With HSE06 hybrid DFT, we obtain for the Mg-vacancy pair (Mg_In–V_P) in InP (indium phosphide) (charge +1, spin 1/2, about C3v symmetry, nucleus: P with 4 In at 2.52 to 2.59 Å, 2.52 Å from the atom with the most spin, mean of 3 alike) (remark: this charge is never the stable one; the isotropic part lacks core polarization) a smallest-magnitude principal value of the ³¹P hyperfine tensor of 5.91 MHz, a median-magnitude eigenvalue of A(³¹P) of 7.21 MHz and a largest-magnitude principal value of the ³¹P hyperfine tensor of 34.7 MHz.
Calculations on Pd substituting for Ga in GaP (gallium phosphide) (charge 0, spin 3/2, about Td symmetry, nucleus: P with 4 Ga at 2.36 to 2.37 Å, 5.94 Å from the atom with the most spin, mean of 12 alike) with HSE06 hybrid DFT (remark: the ground state is unsure; the isotropic part lacks core polarization) yield a smallest-magnitude principal value of the ³¹P hyperfine tensor of 10.3 MHz, a median-magnitude eigenvalue of A(³¹P) of 10.5 MHz and a largest-magnitude principal value of the ³¹P hyperfine tensor of 22.2 MHz.
Calculations on P on Si's site next to vanadium (V, which isn't a vacancy) on Si's site in 4H-SiC [P63mc] (4H polytype, charge 0, spin 1, on the quasi-cubic site of Si and the quasi-cubic site of Si, about C1 symmetry, nucleus: P with 4 C at 1.76 to 1.83 Å, part of the defect, 3.11 Å from the atom with the most spin) with HSE06 hybrid DFT (remark: the isotropic part lacks core polarization) yield a smallest-magnitude principal value of the ³¹P hyperfine tensor of 43.3 MHz, a median-magnitude eigenvalue of A(³¹P) of 43.6 MHz and a largest-magnitude principal value of the ³¹P hyperfine tensor of 50.7 MHz.
Calculations on the P-O pair (P_Ge–O_i) in zinc-blende Si0.5Ge0.5 (an ordered alloy, charge 0, spin 1/2, about Cs symmetry, nucleus: P with 1 O at 1.59 Å and 3 Si at 2.31 to 2.32 Å, part of the defect and with the most spin) with HSE06 hybrid DFT (remark: this charge is never the stable one; probably depends on the cell's size; sensitive to the k-mesh; the isotropic part lacks core polarization) yield a smallest-magnitude principal value of the ³¹P hyperfine tensor of 326 MHz, a median-magnitude eigenvalue of A(³¹P) of 329 MHz and a largest-magnitude principal value of the ³¹P hyperfine tensor of 425 MHz.